Calculated properties

Compound & System & Theory & Remark & Result \\
\hline
a-SiO$_{2}$ with an OH site density of 4.1 sites/nm² & reaction O-H* + MoCl5 → O-MoCl4* + HCl at a full inhibitor layer of 1,3-dimethylimidazol-2-ylidene (bound by IMe + H* → C5H9N2*; 0.7 per nm²), 1.45 nm² cell, gas at 10 Pa & transition-state theory on HSE06-D3(BJ)//r²SCAN+rVV10 & not checked against measurements; one patch of a glass that a learned potential made; the slab has a lower form; with estimated vibrations & log10 of the net rate per site in s⁻¹, ignoring competing reactions (250 °C) -6.3; log10 of the net rate per site in s⁻¹, ignoring competing reactions (400 °C) -1.9; log10 of the net rate per site in s⁻¹, ignoring competing reactions (550 °C) 0.7 \\
a-Al$_{2}$O$_{3}$ with an OH site density of 7.2 sites/nm² & reaction [C6H6N]* + W(CO)6 → [C6H6N]W(CO)5* + CO at a full inhibitor layer of aniline (bound by aniline + OH* → C6H6N* + H2O; 4.5 per nm²), 1.11 nm² cell, gas at 10 Pa & transition-state theory on HSE06-D3(BJ)//r²SCAN+rVV10 & not checked against measurements; a structure isn't fully relaxed; from a constrained structure, not a true saddle; one patch of a glass that a learned potential made; the final products' energy is unknown; the slab has a lower form; with estimated vibrations & log10 of the net rate per site in s⁻¹, ignoring competing reactions (150 °C) -57.2; log10 of the net rate per site in s⁻¹, ignoring competing reactions (250 °C) -46.4; log10 of the net rate per site in s⁻¹, ignoring competing reactions (350 °C) -39.0 \\
clean Cu(111) surface & reaction RuO4 → RuO3* + O* at a full inhibitor layer of butylphosphonic acid (bound by BuPO3H2 → PC4H10O3* + ½ H2; 5.4 per nm²), less one molecule per cell,, 1.48 nm² cell, gas at 10 Pa & transition-state theory on optB88-vdW//r²SCAN+rVV10 & not checked against measurements; from a constrained structure, not a true saddle; the adsorbed precursor is ionized, so this holds only at about one per cell; the inhibitors move aside, over an unknown barrier; the product can fall back, so it assumes a further step that takes 1 s; the reference layer relaxed to a lower form; the top may be a constrained point on the way into the layer; with estimated vibrations & log10 of the net rate per site in s⁻¹, ignoring competing reactions (150 °C) -4.6; log10 of the net rate per site in s⁻¹, ignoring competing reactions (250 °C) -6.1; log10 of the net rate per site in s⁻¹, ignoring competing reactions (350 °C) -7.1 \\
bare W(110) & reaction SiMe2(nOct)(NMe2) → SiC11H26N* + CH3* (SiMe2(nOct)(NMe2) = (dimethylamino)dimethyl(octyl)silane), 1.48 nm² cell, gas at 10 Pa & transition-state theory on rev-vdW-DF2//r²SCAN+rVV10 & this method missed its lab check on sticking probabilities; crowded by its periodic images; with estimated vibrations & log10 of the net rate per site in s⁻¹, ignoring competing reactions (150 °C) 4.0; log10 of the net rate per site in s⁻¹, ignoring competing reactions (250 °C) 4.2; log10 of the net rate per site in s⁻¹, ignoring competing reactions (350 °C) 4.1; log10 of the net rate per site in s⁻¹, ignoring competing reactions (450 °C) 2.6 \\
clean Ru(0001) surface & reaction Ru(chd)(CO)3 → Ru(chd)(CO)2* + CO* (Ru(chd)(CO)3 = tricarbonyl(1,3-cyclohexadiene)ruthenium) at a full inhibitor layer of butanal (bound by butanal → C4H7O* + ½ H2; 3.8 per nm²), less one molecule per cell,, 1.57 nm² cell, gas at 10 Pa & transition-state theory on optB88-vdW//r²SCAN+rVV10 & not checked against measurements; from a constrained structure, not a true saddle; the inhibitors move aside, over an unknown barrier; the rate leaves out the wait in a deeper state, so may be far too fast; the top may be a constrained point on the way into the layer; with estimated vibrations & log10 of the net rate per site in s⁻¹, ignoring competing reactions (150 °C) -2.7; log10 of the net rate per site in s⁻¹, ignoring competing reactions (250 °C) -2.9; log10 of the net rate per site in s⁻¹, ignoring competing reactions (350 °C) -3.0 \\
bare TiN(100) & reaction SiMe3(NMe2) → SiMe3* + NMe2* (SiMe3(NMe2) = (dimethylamino)trimethylsilane), 1.16 nm² cell, gas at 10 Pa & transition-state theory on r²SCAN+rVV10 & this method missed its lab check on sticking probabilities; the product can fall back, so it assumes a further step that takes 1 s; with estimated vibrations & log10 of the net rate per site in s⁻¹, ignoring competing reactions (150 °C) -9.0; log10 of the net rate per site in s⁻¹, ignoring competing reactions (250 °C) -10.4; log10 of the net rate per site in s⁻¹, ignoring competing reactions (350 °C) -11.4; log10 of the net rate per site in s⁻¹, ignoring competing reactions (450 °C) -12.0 \\
amorphous Ta2O5 with 4.7 OH per nm² & reaction MoF6 → MoF5* + F* (with one of the surface's O pulled off it and onto the Mo in the product's settled form), 1.27 nm² cell, gas at 10 Pa & transition-state theory on r²SCAN+rVV10 & this method missed its lab check on sticking probabilities; includes a surface proton's move; one patch of a glass that a learned potential made; the product can fall back, so it assumes a further step that takes 1 s; the slab has a lower form; with estimated vibrations & log10 of the net rate per site in s⁻¹, ignoring competing reactions (150 °C) 1.9; log10 of the net rate per site in s⁻¹, ignoring competing reactions (250 °C) 1.5; log10 of the net rate per site in s⁻¹, ignoring competing reactions (350 °C) 0.0; log10 of the net rate per site in s⁻¹, ignoring competing reactions (450 °C) -1.9 \\
amorphous MoO3 with 4.1 OH per nm² (a model of molybdenum's native oxide) & reaction MoCl5 → MoCl4* + Cl*, 1.46 nm² cell, gas at 10 Pa & transition-state theory on rev-vdW-DF2//r²SCAN+rVV10 & this method missed its lab check on sticking probabilities; an upper limit; from a constrained structure, not a true saddle; its electronic state is in doubt; one patch of a glass that a learned potential made; the product can fall back, so it assumes a further step that takes 1 s; with estimated vibrations & log10 of the net rate per site in s⁻¹, ignoring competing reactions (150 °C) -3.1; log10 of the net rate per site in s⁻¹, ignoring competing reactions (250 °C) -5.1; log10 of the net rate per site in s⁻¹, ignoring competing reactions (350 °C) -6.5; log10 of the net rate per site in s⁻¹, ignoring competing reactions (450 °C) -7.5 \\
a-Si$_{3}$N$_{4}$ with an areal density of 4.3 per nm² for NH$_{2}$ and 4.3 per nm² for NH & reaction RuO4 → RuO4* (in which the surface's Si-N bond parts) at a full inhibitor layer of trichloro(propyl)silane (bound by Si(nPr)Cl3 + H* → SiC3H7Cl2* + HCl; 2.6 per nm²), less one molecule per cell,, 1.16 nm² cell, gas at 10 Pa & transition-state theory on HSE06-D3(BJ)//r²SCAN+rVV10 & not checked against measurements; a structure isn't fully relaxed; from a constrained structure, not a true saddle; its edge-sharing tetrahedra may be unusually reactive; its electronic state is in doubt; one patch of a glass that a learned potential made; the final products' energy is unknown; the slab has a lower form; with estimated vibrations & log10 of the net rate per site in s⁻¹, ignoring competing reactions (150 °C) -38.8; log10 of the net rate per site in s⁻¹, ignoring competing reactions (250 °C) -31.3; log10 of the net rate per site in s⁻¹, ignoring competing reactions (350 °C) -26.1 \\
amorphous HfO2 with 6.7 OH per nm² & reaction [CH3O3S]* + Hf(NMe2)4 → NMe2* + [CH3O3S]Hf(NMe2)3* (Hf(NMe2)4 = tetrakis(dimethylamido)hafnium) at a full inhibitor layer of methanesulfonic acid (bound by MeSO3H + OH* → CH3SO3* + H2O; 4.2 per nm²), 1.19 nm² cell, gas at 10 Pa & transition-state theory on HSE06-D3(BJ)//r²SCAN+rVV10 & not checked against measurements; from a constrained structure, not a true saddle; in the adsorbed product the ligand only bridges to the surface; one patch of a glass that a learned potential made; the constraint may raise the top; the product can fall back, so it assumes a further step that takes 1 s; with estimated vibrations & log10 of the net rate per site in s⁻¹, ignoring competing reactions (150 °C) -30.8; log10 of the net rate per site in s⁻¹, ignoring competing reactions (250 °C) -28.9; log10 of the net rate per site in s⁻¹, ignoring competing reactions (350 °C) -27.6 \\
Si(100)-(2×1), with one H on each dimer atom & reaction Si-H* + Hf(MeCp)2Me(OMe) → Si-Hf(MeCp)2(OMe)* + CH4 (Hf(MeCp)2Me(OMe) = methoxo(methyl)bis(methylcyclopentadienyl)hafnium), 1.18 nm² cell, gas at 10 Pa & transition-state theory on r²SCAN+rVV10 & this method missed its lab check on sticking probabilities; with estimated vibrations & log10 of the net rate per site in s⁻¹, ignoring competing reactions (150 °C) -10.5; log10 of the net rate per site in s⁻¹, ignoring competing reactions (250 °C) -8.9; log10 of the net rate per site in s⁻¹, ignoring competing reactions (350 °C) -7.7; log10 of the net rate per site in s⁻¹, ignoring competing reactions (450 °C) -6.8 \\
bare C54-TiSi2(001) & reaction [C2H3O2]* + Hf(NMe2)4 → NMe2* + [C2H3O2]Hf(NMe2)3* (Hf(NMe2)4 = tetrakis(dimethylamido)hafnium) at a full inhibitor layer of acetic acid (bound by AcOH → C2H3O2* + H*; 3.2 per nm²), less one molecule per cell,, 1.57 nm² cell, gas at 10 Pa & transition-state theory on rev-vdW-DF2//r²SCAN+rVV10 & not checked against measurements; an unconfirmed saddle; the product can fall back, so it assumes a further step that takes 1 s; the slab has a lower form; with estimated vibrations & log10 of the net rate per site in s⁻¹, ignoring competing reactions (150 °C) -8.0; log10 of the net rate per site in s⁻¹, ignoring competing reactions (250 °C) -10.0; log10 of the net rate per site in s⁻¹, ignoring competing reactions (350 °C) -11.4 \\